| crystal | symmetry | case | theory | remark | result |
|---|---|---|---|---|---|
| cubic HfN | Fm-3m, No. 225 | interstitial P atom, P takes a site of N and pushes that atom out, under 1 bar each of PH3 and H2, if no compound forms | RPBE on rescaled r²SCAN geometries | not checked against measurements; the small cell strains the interstitial, raising its energy | log₁₀ solubility of P (P/host atomic ratio) at 100 °C -79.7; log₁₀ solubility of P (P/host atomic ratio) at 400 °C -43.8; log₁₀ solubility of P (P/host atomic ratio) at 800 °C -27.1 |
| cubic Al | Fm-3m, No. 225 | P–vacancy complex, vacancies in equilibrium, under 1 bar each of PH3 and H2, if no compound forms | r²SCAN+rVV10 on rescaled r²SCAN geometries | not checked against measurements | log₁₀ solubility of P (P/host atomic ratio) at 100 °C -3.2 |